1. ordered Zr₀.₂₅Ti₀.₇₅O₂ (P2/m), -3% isotropic strain within the (010) plane: DFT (r2SCAN) energy relative to the unstrained cell 24.52 meV/atom, mean in-plane stress, positive in tension -12.30 GPa
2. LaYAl₂O₆ (R32), uniaxial strain ∥ [0001]: -2%: DFT (PBE) energy relative to the unstrained cell 4.665 meV/atom, uniaxial stress, positive in tension -6.830 GPa
3. Ge3Si5 (Pmm2), +3% biaxial strain in the (001) plane: PET-OMat-S (machine-learned potential) energy relative to the unstrained cell 16.31 meV/atom, mean in-plane stress, positive in tension 3.871 GPa
4. antifluorite sodium sulfide, +0.8% isotropic strain within the (001) plane: DFT (LDA) energy relative to the unstrained cell 0.566 meV/atom, mean in-plane stress, positive in tension 0.519 GPa
5. potassium hexafluorogermanate (P3̄m1), uniaxial strain ∥ [0001]: -1%: MACE-MPA-0+D3(BJ) (machine-learned potential) energy relative to the unstrained cell 0.228 meV/atom, uniaxial stress, positive in tension -0.528 GPa
6. W₂MoCo (Fm3̄m), uniaxial strain ∥ [111]: -0.8%: SevenNet-0 (machine-learned potential) energy relative to the unstrained cell 0.320 meV/atom, uniaxial stress, positive in tension -0.875 GPa
7. chalcopyrite copper indium telluride, +0.75% isotropic strain within the (100) plane: DFT (PBEsol) energy relative to the unstrained cell 0.543 meV/atom, mean in-plane stress, positive in tension 0.412 GPa
8. Li2SiO3 (Cmc21), -2.4% biaxial strain in the (100) plane, other dimensions held: DFT (LDA) energy relative to the unstrained cell 8.178 meV/atom, mean in-plane stress, positive in tension -5.450 GPa
9. zirconia (P4₂/nmc), -0.8% isotropic strain within the (001) plane: LAK energy relative to the unstrained cell 2.868 meV/atom, mean in-plane stress, positive in tension -4.528 GPa
10. Al₃PAs₂ (Imm2), ε = +2% along [100], all other strain components zero: PET-OMat-S (machine-learned potential) energy relative to the unstrained cell 3.816 meV/atom, uniaxial stress, positive in tension 2.630 GPa
11. ordered Si₀.₁₂₅Ge₀.₈₇₅ (P4̄3m), +2% isotropic strain within the (110) plane: Tersoff (force field) energy relative to the unstrained cell 9.591 meV/atom, mean in-plane stress, positive in tension 3.331 GPa
12. rock-salt tin telluride (Fm3̄m), +2% isotropic strain within the (001) plane: LAK energy relative to the unstrained cell 9.063 meV/atom, mean in-plane stress, positive in tension 1.810 GPa
13. rock-salt thallium bromide (Fm3̄m), ε = +2.4% along [001], all other strain components zero: DFT (PBEsol) energy relative to the unstrained cell 2.617 meV/atom, uniaxial stress, positive in tension 0.971 GPa
14. Ti₂NbVO₈ (Pmmm), -0.5% isotropic strain within the (001) plane: PET-OMat-S (machine-learned potential) energy relative to the unstrained cell 0.933 meV/atom, mean in-plane stress, positive in tension -2.712 GPa
15. NaSrIn3P4 (P-43m), +3% biaxial strain in the (001) plane: PET-OMAD-S+D3(BJ) (machine-learned potential) energy relative to the unstrained cell 10.13 meV/atom, mean in-plane stress, positive in tension 2.008 GPa
16. ordered Ga₀.₅Al₀.₅N (P3m1), ε = +2% along [112̄0], all other strain components zero: DFT (PBEsol) energy relative to the unstrained cell 4.684 meV/atom, uniaxial stress, positive in tension 6.952 GPa
17. La₂Co₃Cu₃ (Pmmm), +1.2% isotropic strain within the (001) plane: PET-OMat-S (machine-learned potential) energy relative to the unstrained cell 1.841 meV/atom, mean in-plane stress, positive in tension 1.512 GPa
18. La₂YAl₃O₉ (Cmmm), +2.4% isotropic strain within the (001) plane: SevenNet-0 (machine-learned potential) energy relative to the unstrained cell 12.79 meV/atom, mean in-plane stress, positive in tension 7.630 GPa
19. CuPt-ordered InGaP2 (R3m), +1.5% biaxial strain in the (0001) plane, other dimensions held: MACE-MPA-0+D3(BJ) (machine-learned potential) energy relative to the unstrained cell 5.505 meV/atom, mean in-plane stress, positive in tension 2.457 GPa
20. PbSnCl₄ (R3̄m), biaxially strained by -3.6% in the (112̄0) plane, cell otherwise fixed: DFT (PBE) energy relative to the unstrained cell 21.46 meV/atom, mean in-plane stress, positive in tension -3.599 GPa
21. TaIr₃O₈ (Cmmm), uniaxial strain ∥ [001]: -0.75%: SevenNet-l3i5 (machine-learned potential) energy relative to the unstrained cell 0.546 meV/atom, uniaxial stress, positive in tension -2.029 GPa
22. rock-salt strontium telluride, biaxially strained by +3% in the (001) plane, cell otherwise fixed: SevenNet-0 (machine-learned potential) energy relative to the unstrained cell 13.69 meV/atom, mean in-plane stress, positive in tension 1.802 GPa
23. Pb₂TiRuO₆ (Pmm2), +1.6% isotropic strain within the (001) plane: MACE-MPA-0 (machine-learned potential) energy relative to the unstrained cell 3.662 meV/atom, mean in-plane stress, positive in tension 2.801 GPa
24. ordered Hf₀.₅Zr₀.₅O₂ (Cmmm), ε = +3% along [100], all other strain components zero: WC energy relative to the unstrained cell 14.64 meV/atom, uniaxial stress, positive in tension 12.00 GPa